[rVV10] Au₂GePdSr [Imm2, no. 44]: average volume per atom = 22 Å3/atom